First-principles data

Crystal	Space group	Case	Theory	Remark	Result
AuCu₃Sn₄	C2/m	Cd incorporated on the Au sublattice (CdAu), 1/4 substitution	LDA	-	D(E) averaged from about 0.4 eV below to about 0.4 eV above EF 0.345 states/eV per atom
Be	P63/mmc	neutral Be vacancy, 36-atom cell	SCAN	-	D(E) averaged from about 0.4 eV below to about 0.4 eV above EF 0.097 states/eV per atom
Y₃Pd₄	R3̄	Au incorporated on the Pd sublattice (AuPd) (site 2 of 3), 1/16 substitution	PBEsol	-	D(E) averaged from about 0.4 eV below to about 0.4 eV above EF 0.548 states/eV per atom
AlIn	R-3m	Ga substituting for In, 1 in 16	rSCAN	doubtful: the k-mesh, or the interpolation on it, may be too coarse	D(E) averaged from about 0.4 eV below to about 0.4 eV above EF 0.302 states/eV per atom
W2Ni3Si	P63/mmc	Nb substituting for W, 25% Nb	PBE	-	D(E) averaged from about 0.4 eV below to about 0.4 eV above EF 1.054 states/eV per atom
InLiO	P4/mmm	Co substituting for Li, 12.5% Co	PBEsol	-	D(E) averaged from about 0.4 eV below to about 0.4 eV above EF 0.298 states/eV per atom; spin polarization near the Fermi level -46.11 %; total magnetization of the cell 1.373 μB; maximum local spin moment 1.167 μB
Ti₅Se₄	I4/m	neutral interstitial Se (Seᵢ), simulation box of 27 atoms	r2SCAN	-	D(E) averaged from about 0.4 eV below to about 0.4 eV above EF 0.681 states/eV per atom
B2 ruthenium aluminide	Pm3̄m	neutral vacancy on the Al sublattice (VAl), simulation box of 32 atoms	r²SCAN+SOC	-	D(E) averaged from about 0.4 eV below to about 0.4 eV above EF 0.805 states/eV per atom
InBP₂	P3m1	-	r2SCAN	doubtful: the average over energy may be far from the value at the Fermi level itself, and can even change the other way	D(E) averaged from about 0.4 eV below to about 0.4 eV above EF 0.077 states/eV per atom
In4AsP2N	P-42m	-	LDA	doubtful	D(E) averaged from about 0.4 eV below to about 0.4 eV above EF 0.083 states/eV per atom
TaSiC2	P63mc	neutral Si vacancy, 32-atom cell	PBEsol	-	D(E) averaged from about 0.4 eV below to about 0.4 eV above EF 0.348 states/eV per atom
CaAl₂Si₂	P3̄m1	neutral Al antisite on the Ca site (AlCa), (0001)-oriented, in-plane biaxial strain of +1%, supercell size 30 atoms	PBEsol	-	D(E) averaged from about 0.4 eV below to about 0.4 eV above EF 0.205 states/eV per atom
Pt₂Al₃	P3̄m1	neutral vacancy on the Pt sublattice (VPt), simulation box of 45 atoms	LDA	-	D(E) averaged from about 0.4 eV below to about 0.4 eV above EF 0.211 states/eV per atom
MoReS₂Te₂	Imm2	-	PBE	-	D(E) averaged from about 0.4 eV below to about 0.4 eV above EF 0.401 states/eV per atom
scandium monosulfide (ScS)	Immm	-	PBE	-	D(E) averaged from about 0.4 eV below to about 0.4 eV above EF 0.530 states/eV per atom
SrCd	Pm-3m	Ca substituting for Sr, 1 in 16	r2SCAN	-	D(E) averaged from about 0.4 eV below to about 0.4 eV above EF 0.697 states/eV per atom
La3Sn	Pm-3m	-	PBE	-	D(E) averaged from about 0.4 eV below to about 0.4 eV above EF 1.195 states/eV per atom
LuThAl₆	P6̄m2	neutral Lu antisite on the Al site (LuAl) (12-fold site), simulation box of 24 atoms	r2SCAN	-	D(E) averaged from about 0.4 eV below to about 0.4 eV above EF 0.376 states/eV per atom
Au₂InGa₂	P6₃/mmc	neutral vacancy on the Ga sublattice (VGa), simulation box of 30 atoms	PBE	-	D(E) averaged from about 0.4 eV below to about 0.4 eV above EF 0.382 states/eV per atom
Ti₃C₂F	P4̄m2	N incorporated on the C sublattice (NC), 1/8 substitution	r2SCAN	-	D(E) averaged from about 0.4 eV below to about 0.4 eV above EF 0.642 states/eV per atom
4H-NbSe2	P-6m2	neutral Se vacancy (site 3 of 4), 36-atom cell	LDA	doubtful	D(E) averaged from about 0.4 eV below to about 0.4 eV above EF 0.688 states/eV per atom
CoIrNi6Ge4Si4	Pm	-	LDA	-	D(E) averaged from about 0.4 eV below to about 0.4 eV above EF 0.333 states/eV per atom
face-centered cubic magnesium	-	-	PBEsol+D3(BJ)	-	D(E) averaged from about 0.4 eV below to about 0.4 eV above EF 0.466 states/eV per atom
ordered Sn₀.₅Ge₀.₅	Pmma	-	MS2	-	D(E) averaged from about 0.4 eV below to about 0.4 eV above EF 0.093 states/eV per atom
TaNb2WO8	Cmm2	Sb substituting for Nb (site 2 of 2), 25% Sb	PBE	-	D(E) averaged from about 0.4 eV below to about 0.4 eV above EF 0.354 states/eV per atom
HfTaC₂	R3̄m	-	PBE	-	D(E) averaged from about 0.4 eV below to about 0.4 eV above EF 0.271 states/eV per atom
Nb₂MoCN₂	P6̄m2	-	PBE	-	D(E) averaged from about 0.4 eV below to about 0.4 eV above EF 0.309 states/eV per atom
Ni₂Al₅	C2/m	neutral Al antisite on the Ni site (AlNi), simulation box of 28 atoms	optB88-vdW	-	D(E) averaged from about 0.4 eV below to about 0.4 eV above EF 0.331 states/eV per atom
Pt₆STe₅	Cm	-	PBE	-	D(E) averaged from about 0.4 eV below to about 0.4 eV above EF 0.466 states/eV per atom
TaW₃S₆Te₂	P3m1	neutral vacancy on the Te sublattice (VTe) (next to 3 W), simulation box of 36 atoms	optB86b-vdW	doubtful	D(E) averaged from about 0.4 eV below to about 0.4 eV above EF 0.269 states/eV per atom
In3GaN2As2	P-4m2	Sn substituting for As (site 2 of 3), 25% Sn	r2SCAN	doubtful	D(E) averaged from about 0.4 eV below to about 0.4 eV above EF 0.187 states/eV per atom
Ga13Ge2	R-3m	-	WC	doubtful	D(E) averaged from about 0.4 eV below to about 0.4 eV above EF 0.255 states/eV per atom